Ni3PtGe4 in Pm, under uniaxial strain of +3% in the [010] direction / DFT (PBEsol) / calculated band gap: 0.00 eV
Pt3CoFe2 in Cmmm, pressure: 10 GPa / vdW-DF2 / calculated band gap: 0.00 eV
WKCs2BrCl5 in I4mm / BLYP / calculated band gap: 0.00 eV
AcLi2NaP2 in P-3m1, under uniaxial strain of -1.6% in the [0001] direction / hybrid DFT (HSE06) / calculated band gap: 1.48 eV